With r²SCAN shifted to the HSE06 gap, we obtain for KAg2GeF8 in #2 a real refractive index (589 nm) of 1.32.
Calculations on BaMnO3 in P-6m2 with DFT-r2SCAN yield a Néel point of 178 K, a mean-field transition temperature T_MF of 351 K, a Weiss constant θ of -364 K, a width of the magnon spectrum of 67 meV, a maximum magnon velocity of 19 km s⁻¹ and a minimum magnon velocity v_min of 14 km s⁻¹. When BaMnO3 (15R) is measured, the Néel temperature is 230 K (approximate).
Calculations on RuBr3 in P63/mcm with DFT-r2SCAN yield a Weiss constant θ of 13 K.
With r²SCAN shifted to the HSE06 gap, we obtain for CaIrTeO6 in #163 an α_direct at λ = 589 nm of 14 per μm.